r2SCAN meta-GGA gives cadmium orthosilicate (Fd-3m, #227) a volume of 11.7 Å³/atom. r2SCAN meta-GGA gives Ti<sub>9</sub>Sn<sub>4</sub>C<sub>6</sub> (P-3m1, #164) a volume of 13.9 Å³/atom. r2SCAN+rVV10 gives AgBi<sub>6</sub>Zr<sub>6</sub>S<sub>19</sub>Cl<sub>5</sub> (P2<sub>1</sub>/m, #11) a volume of 24.8 Å³/atom. r2SCAN meta-GGA predicts that shandite-type Ni<sub>3</sub>In<sub>2</sub>S<sub>2</sub> has a density of 6.94 g/cm³, an energy above competing phases of -66 meV/atom, a cohesive energy of 4.01 eV/atom and a states at Fermi level of 0.42 per eV per atom. r2SCAN+U predicts that Ni<sub>15</sub>MnO<sub>16</sub> (P-1, #2) has a formation energy of -1.28 eV/atom. r2SCAN meta-GGA predicts that HfPt<sub>5</sub>Sn (P4/mmm, #123) has a volume of 17.5 Å³/atom. r2SCAN+rVV10 gives indium metal (Pmmm, #47) a density of 7.07 g/cm³, an energy above competing phases of 29 meV/atom, a cohesive energy of 2.62 eV/atom and a states at Fermi level of 0.41 per eV per atom. In the lab, In (I4/mmm) shows a cohesive energy of 58 kcal/mol (298 K). In the lab, In (distorted ccp, I4/mmm) shows a density of 7.31 g/cm³. r2SCAN meta-GGA gives SrTaF7 (P21/m) a shear modulus of 31.2 GPa and a Young's modulus of 79.5 GPa. r2SCAN meta-GGA predicts that barium zinc oxide (P3<sub>1</sub>21, #152) has a binding energy of a hydrogen-like donor of 40.77 meV, an orbital radius of a hydrogen-like donor of 13.0 Å and a static permittivity that screens a point charge of 13.6. HSE06 hybrid DFT predicts that potassium orthophosphate (Pnma, #62) has a theoretical band gap of 6.23 eV. r2SCAN+rVV10 gives cinnabar (mercury(II) sulfide) (P3<sub>1</sub>21, #152) a density of 8.11 g/cm³, an energy above competing phases of -158 meV/atom and a cohesive energy of 2.15 eV/atom. When it is measured, the density is 8.09 g/cm³ (red, 298 K). When HgS (phase not stated) is measured, the cohesive energy is 391 kJ/mol (heats of formation). HSE06 hybrid DFT gives Sr<sub>3</sub>AlSb<sub>3</sub> (Cmce, #64) a theoretical band gap of 1.03 eV. Experimentally, it has a band gap of 0.7 eV. r2SCAN+rVV10 predicts that Zn<sub>2</sub>VO<sub>3</sub>(AsO<sub>4</sub>) (P-3, #147) (without spin polarization) has a volume of 11.4 Å³/atom. r2SCAN meta-GGA gives the (350) surface plane of Gd<sub>2</sub>ThSiO<sub>4</sub>N<sub>2</sub> (Cmc2<sub>1</sub>, #36) a surface energy of 1.45 J/m2. r2SCAN meta-GGA gives the (11-20) surface plane of Nb<sub>5</sub>WOs<sub>2</sub> (P3<sub>1</sub>21, #152) a surface energy of 3.09 J/m2. r2SCAN meta-GGA predicts that the (10-10) surface plane of tungsten mononitride (P6<sub>3</sub>mc, #186) has a surface energy of 1.78 J/m2. DD-RSH-CAM gives Dy<sub>4</sub>Cu<sub>6</sub>S<sub>9</sub> (P-3m1, #164) (remark: 4f levels left out) a theoretical band gap of 2.60 eV. HSE06 hybrid DFT predicts that LiMg<sub>3</sub>InTe<sub>5</sub> (P1, #1) has a theoretical least direct gap of 2.71 eV and a theoretical band gap with spin-orbit coupling of 2.42 eV. r2SCAN+rVV10 predicts that the (11-20) surface plane of ordered Bi<sub>2</sub>Te<sub>1.5</sub>S<sub>1.5</sub> (R3m, #160) has a surface energy of 0.60 J/m2. r2SCAN+U predicts that KMoO<sub>2</sub> (R-3m, #166) has a formation energy of -1.92 eV/atom. r2SCAN meta-GGA gives B-niobia an electronic permittivity by r2SCAN of 5.74. r2SCAN+rVV10 predicts that GeTeO<sub>5</sub> (P2<sub>1</sub>/c, #14) has a shear modulus of 99 GPa and a Young's modulus of 247 GPa. r2SCAN+rVV10 gives Sc22Hf16N39 (P3m1) a magnetic moment of 0.00 μB/atom. r2SCAN meta-GGA gives the (011) surface of RhCu3H (Imma) (remark: on (011), C next to Rh, H to Cu and Rh) an energy of CH4's fragments side by side in r2SCAN of 0.07 eV.